Computed values

HSE06 run on m-HfO2, defect pair of a C atom occupying an O lattice site and a Lu atom occupying a Hf lattice site, charge +2, spin 1/2, on the O site with 3 Hf at a mean 2.08 Å, about C1 symmetry, nucleus: Hf with 6 O at 2.06 to 2.22 Å and 1 C at 2.30 Å, 2.3 Å from the atom with the most spin (remark: the isotropic part lacks core polarization) finished: isotropic hyperfine coupling constant of ¹⁷⁷Hf = 39.0 MHz, dipolar ¹⁷⁷Hf hyperfine coupling constant T (A∥ = a_iso + 2T) = 11.7 MHz